the transition state of the gas-phase silylation NiCl2 + SiH2Cl2 → Ni(SiHCl2)Cl + HCl, triplet path by ωB97X-D3(BJ) => fragment spin population of reactant 1 1.69
the product complex of the gas-phase ligand exchange MoF5 + AlI3 → MoF4I + AlFI2, doublet by ωB97X-D3(BJ) => fragment spin population of reactant 1 0.89